Computed values

Task: estimate the optB88-vdW//rev-vdW-DF2 result for the CHNC(CH3)NC adsorbate on Ru(10-15) (remark: the same calculation in rev-vdW-DF2 missed its lab check).
Answer: ΔE_form with CH4, NH3 and H2 gases as the energy reference 3.98 eV

Q: What does rev-vdW-DF2 give for CH3CH2CH3 adsorbed on Sc/Si-terminated ScSi(010) (axes c < a < b) (remark: the program warned about an electronic state)?
A: The ΔZPVE on adsorption is 0.02 eV, the net QTAIM charge on the adsorbate is -0.14 e, the work function shift on adsorption at 1 adsorbate per 1.16 nm² is -0.39 eV and the maximum harmonic vibrational wavenumber of the adsorbate is 3001 1/cm.

Task: estimate the harmonic transition-state theory on rev-vdW-DF2 result for Al(CH3CH(CH2)CH3)I2* → Al(CH3CH(CH2)CH3)I* + I* on the Al-terminated Al3Ta(110) surface (remark: this method missed its lab check on barriers).
Answer: log10(kf/s⁻¹) at 200 °C 9.6, log10(kf/s⁻¹) at 300 °C 10.2, log10(kf/s⁻¹) at 400 °C 10.6, log₁₀(k_−1/s⁻¹), reverse step, per site with θ = 1 for each reacting adsorbate, T = 300 °C 11.8 and log10 of the fraction of gas-phase collisions with the surface that lead to reaction at 300 °C 0.0

Q: What does PBE0-D3(BJ)//ωB97X-D3(BJ) give for gaseous BH2(NMe2) (name: (dimethylamino)borane) (remark: not checked against measurements)?
A: The first adiabatic ionization energy is 9.03 eV.